DFT results

Ca$_2$Sn$_3$O$_8$ (space group P6$_3$mc, No. 186) was studied in r²SCAN, where its per-axis rms displacement of Ca atoms from equilibrium at 0 K equals 0.047 Å, its per-axis rms displacement of Sn atoms from equilibrium at 0 K equals 0.032 Å and its per-axis rms displacement of O atoms from equilibrium at 0 K equals 0.055 Å.